Simulation summary

1. gas-phase ion-pair formation e⁻ + TiF3(NMe2) → TiF2(NMe2)⁺ + F⁻ + e⁻: ωB97M-V//ωB97X-D3(BJ) (remark: not checked against measurements) thermochemical threshold at 0 K 9.97 eV
2. loss of Cl⁻ from AuCl(C₂H₄) on gas-phase electron attachment to leave neutral Au(C₂H₄): PBE0-D3(BJ)//ωB97X-D3(BJ) (remark: not checked against measurements) thermochemical threshold at 0 K 1.00 eV
3. ion-pair production in the gas phase (e + CoCl₂(NH₂) → NH₂⁺ + CoCl₂⁻ + e): PBE0-D3(BJ)//ωB97X-D3(BJ) (remark: not checked against measurements) thermochemical threshold at 0 K 10.16 eV
4. gas-phase dissociative electron attachment e⁻ + AsH2(NEtMe) → AsH(NEtMe)⁻ + H: r2SCAN-D4//ωB97X-D3(BJ) (remark: not checked against measurements) thermochemical threshold at 0 K 1.86 eV